First-principles data

| compound | system | functional | remark | isotropic part of the ¹³⁹La hyperfine tensor [MHz] | lanthanum-139 axial hyperfine parameter b (with A∥ = a + 2b) [MHz] |
|---|---|---|---|---|---|
| A-type lanthanum oxide | manganese-for-lanthanum substitution, charge 0, spin 2, about C1 symmetry, nucleus: La with 7 O at 2.35 to 2.73 Å, 3.38 Å from the atom with the most spin, mean of 2 alike | r2SCAN on HSE06 geometries | hardly checked against measurements for such a metal; the isotropic part lacks core polarization | 4.29 | 0.54 |